Simulation summary

crystal & case & theory & remark & core-level Hf 4f7/2 binding energy (from the vacuum level of the adsorbate-free surface, calibrated to one measured line) [eV] \\
\hline
non-crystalline HfO$_2$ carrying 6.7 OH per nm² of surface & surface Hf atom (bonded to 6 O, and to N of the adsorbate; 3.2 Å below the adsorbate-free surface's top heavy atom) beside intact adsorbed NH3, 0.84 nm⁻² coverage & r2SCAN ΔSCF on r2SCAN+rVV10 geometries & its lab check passed, but had no case like this; one small patch, and a learned potential made the glass; its calibration, in a metal, may not carry over; less sure for a transition metal in a compound & 20.77 \\